With DFT (LDA), we obtain for the (010) surface of LaTaO4 in C2/c (17.1 Å film) (remark: doubtful: it includes the strain energy of another functional's geometry) a specific surface energy of 1.41 J m⁻².
Calculations on ordered Zr0.5Hf0.5Si(010) surface in P21/m (3.8 Å thick film) with DFT-PBEsol yield a specific surface energy of 2.15 J m⁻².
With DFT-r2SCAN, we obtain for a neutral C vacancy defect (Vac_C) (site 3 of 3) in Ti8C5 (titanium carbide) in R-3m (26-atom cell, Ti-rich growth conditions) a defect formation enthalpy ΔH_f of 0.02 eV.
With DFT-PBE, we obtain for Se substituting for P (Se_P) in MnTiP2 (manganese titanium phosphide) in P-3m1 (12.5% Se substitution) a DOS within ~0.4 eV of E_F of 0.717 states/eV per atom, a DOS spin polarization near E_F of -13.03 %, a net spin magnetization integrated over the cell of 10.67 μ_B and a maximum site-projected spin moment of 2.404 μ_B.
Calculations on As substituting for Ge (As_Ge) in YCo2Ge2 (yttrium cobalt germanide) in I4/mmm (1 of 10 replaced) with DFT-PBEsol (remark: doubtful: the average over energy may be far from the value at the Fermi level itself, and can even change the other way) yield a DOS within ~0.4 eV of E_F of 0.706 states/eV per atom.
Calculations on ordered In0.8Ga0.2P0.4As0.6(11-20) surface in R3m (6.3 Å thick film) with DFT-PBEsol yield an electron affinity of 4.65 eV.
Calculations on neutral antisite Ga on the Te sublattice (Ga_Te) (site 2 of 2) in In5GaTe2Se4 in P3m1 (36-atom simulation cell) with PBE+D3 (remark: doubtful) yield a net spin magnetization integrated over the cell of 0.219 μ_B and a maximum site-projected spin moment of 0.033 μ_B.
With SevenNet-0 (machine-learned potential), we obtain for neutral antisite Pt on the Ni sublattice (Pt_Ni) in Mo-Pt-Ni compound MoPtNi in Imm2 (27-atom supercell, referenced to the pure elements) a defect formation enthalpy ΔH_f of -0.10 eV.
With DFT-r2SCAN, we obtain for Cs2MnH3F3 in Fmm2 a magnetic moment of 0.33 μB per atom.
With DFT (LDA), we obtain for a 2D sheet of bulk Janus 3R-MoSSe (1 monolayer) (remark: doubtful) an ionisation energy of 6.25 eV.
Calculations on fcc Ag with DFT-PBEsol (remark: doubtful) yield a DOS within ~0.2 eV of E_F of 0.264 states/eV per atom.
With DFT-PBE, we obtain for a (010)-oriented surface of TiVWN3 (titanium vanadium tungsten nitride) in Amm2 (8.5 Å thick film) a DOS within ~0.2 eV of E_F of 0.543 states/eV per atom.
Calculations on Zn substituting for Bi in a sheet of Bi2Te3 (12.5% Zn) with PBEsol+D3(BJ) (remark: doubtful) yield a work function φ of 5.37 eV.
With MACE-MPA-0 (machine-learned potential), we obtain for neutral antisite Zn on the Mg sublattice (Zn_Mg) in ordered Mg0.5Zn0.5O in R-3m (28-atom supercell, referenced to the pure elements) a defect formation enthalpy ΔH_f of 2.80 eV.
With DFT-PBEsol, we obtain for CoNiB2 (cobalt nickel boride) in Amm2 a formation energy of -0.38 eV atom⁻¹.
With WC, we obtain for ordered Nb3Al0.5Ga0.5 in Pm-3 a DOS within ~0.4 eV of E_F of 1.280 states/eV per atom.
With PET-OMat-S (machine-learned potential), we obtain for NbW2MoSi8 (niobium tungsten molybdenum silicide) in Cmmm a polycrystalline shear modulus in the Voigt-Reuss-Hill approximation of 150.0 GPa, a Young's modulus (Voigt–Reuss–Hill average) of 360.6 GPa, a ν (Hill average) of 0.202, a longitudinal wave speed c_L in a polycrystal of 7.191 km s⁻¹, a transverse elastic wave velocity in the polycrystal of 4.394 km s⁻¹ and a Θ_D (elastic) of 600.6 K.
With MS2, we obtain for Bi substituting for Se (Bi_Se) in Te2Se in C2 (1 of 8 replaced) (remark: doubtful: it includes the strain energy of another functional's geometry) a substitutional energy of 0.19 eV.
Calculations on TaWS2Se2 in P3m1 with r2SCAN+D3(BJ) yield a DOS within ~0.4 eV of E_F of 0.337 states/eV per atom.
With DFT-PBE, we obtain for a (010)-oriented surface of Hf3O8 (hafnium oxide) in Cmmm (16.8 Å thick film) a DOS within ~0.2 eV of E_F of 1.300 states/eV per atom.
With PET-MAD-S 1.6 (machine-learned potential), we obtain for a neutral Sc-on-Ru antisite in ScRuP in P-62m (27-atom cell, from the pure elements) a defect formation enthalpy ΔH_f of 0.51 eV.
With HSE06@PBE, we obtain for Ca2SeSO6 in Pmn21 a calculated bandgap energy of 5.72 eV.
With PBE+D3(BJ), we obtain for In2GaP2As(010) surface in Imm2 (8.3 Å thick film) an ionisation energy of 5.03 eV.
Calculations on a neutral Se vacancy defect (Vac_Se) (site 5 of 9) in ordered Hf0.8Zr0.2Se1.8Te0.2 in P3m1 (45-atom simulation cell) with PBE+D3(BJ) yield an average nearest-neighbor outward relaxation at the defect site of 0.300 angstrom and a maximum host-atom displacement of 0.324 angstrom.